{"formula": "IrO2", "sg": "P42/mnm", "case": "B trapped at a vacancy of O, B next to 3 O, host Ir displaced off the lattice sites", "xc": "r²SCAN", "B vibrational energy ħω (lowest of three modes, frozen host lattice) [meV]": 55, "energy quantum of the second-highest of the three localised boron vibrations with the host held fixed [meV]": 98, "highest vibrational mode energy ħω of B (host atoms fixed) [meV]": 112}
{"formula": "low-cristobalite SiO2(101) (single-silanol coverage: 4.9 nm⁻²)", "case": "band of the O-H stretch of OH bonded to Ge (one mode per cell) at the reacting site before the step Ge-O-H* + HfCl4 → Ge-O-HfCl3* + HCl (earlier: GeCl4 binds at O-H and loses Cl as HCl, then H2O replaces the grafted group's Cl with OH, releasing HCl (three times)), 1.6 nm² surface cell", "xc": "rev-vdW-DF2", "remark": "such values missed their lab check in r2SCAN+rVV10", "harmonic frequency [cm⁻¹]": 3675}
{"formula": "the gas-phase protolysis WHCp2(OH) + H2O → WCp2(OH)2 + H2", "xc": "ωB97M-V//ωB97X-D3(BJ)", "ratio of the Eckart tunneling-corrected to the uncorrected rate constant for the highest TS at 100 °C": 1.4, "ratio of the Eckart tunneling-corrected to the uncorrected rate constant for the highest TS at 200 °C": 1.2, "ratio of the Eckart tunneling-corrected to the uncorrected rate constant for the highest TS at 300 °C": 1.2, "ratio of the Eckart tunneling-corrected to the uncorrected rate constant for the highest TS at 400 °C": 1.1}
{"formula": "initially clean asymmetric-dimer Ge(100)-p(2×2) with F added to a coverage of 3.1 × 10¹⁴ atoms/cm²", "case": "recoil ejection of GeF from the surface, whole GeF group kicked along the outward surface normal, 3 Ge–Ge bonds to the surface, group's Ge atom 1.67 Å below the topmost atom, 1.28 nm² cell, 0 K", "xc": "r²SCAN", "remark": "this method missed its lab check on differences between elements' cohesive energies", "single-point removal energy of neutral GeF with no geometry optimization [eV]": 4.55}
{"formula": "2H-MoTe2", "sg": "P6_3/mmc", "case": "Mn at an interstitial site", "xc": "HSE", "remark": "a lower state may be missing; this method missed its lab check", "highest thermodynamically stable charge state [e]": 1, "lowest value of q among the stable charge states [e]": -1}
{"formula": "uncovered (111) face of nickel", "case": "N atom (in C6H18N3Ti; bonded to 2 C and Ti; one of 2 alike) of the adsorbed product of the step Ti(NMe2)4 → Ti(NMe2)3* + NMe2*, adsorbed at an areal density of 1.20/nm²", "xc": "r2SCAN ΔSCF on r2SCAN+rVV10 geometries", "remark": "not checked against measurements; the product may have lower forms; the hole is probably overscreened in this small cell", "N 1s binding energy shift with respect to N bound to 2 C and one Ti in gas-phase TDMAT (work function of the adsorbate-free surface added) [eV]": -0.03, "final-state (screening) part of the N 1s shift (relative to N bonded to 2 C and Ti in gaseous Ti(NMe2)4, after adding the adsorbate-free surface's work function) [eV]": -1.86}
{"formula": "elementary step CH3CH2OH(ad) → CH3CH2O(ad) + H(ad) on acac-modified Ru(0001) (ligand density 2.5 nm⁻²)", "case": "1.59 nm² cell, acac: acetylacetonate", "xc": "rev-vdW-DF2", "remark": "the barrier may be too high, as the path starts above the reactants' lowest state", "dTS(O-H), breaking bond [Å]": 1.36, "ν‡ (magnitude of the imaginary frequency, fixed slab) [cm⁻¹]": 1167, "net charge on the adsorbate at the saddle point (Bader partitioning) [e]": -0.34, "zero-point vibrational energy correction to the forward reaction barrier [eV]": -0.23}
{"formula": "Cl-substituted a-HfO2 that started with 6.7 OH per nm², with 6.7 Cl per nm² replacing OH", "case": "recoil ejection of HfCl from the surface, 15.26 eV kick of the HfCl group as a whole away from the surface along its normal, attached through 2 Hf-O and 3 Hf-Cl bonds, Hf 2.37 Å below the topmost atom, 1.19 nm² cell at 0 K, one trajectory, fragment = kicked atoms with any co-departing ligands, minus dropped ones", "xc": "r2SCAN molecular dynamics", "remark": "a learned potential made the glass", "highest inward force on the departing fragment [eV/Å]": 7.29, "rise of the departing fragment at the greatest force [Å]": 1.34}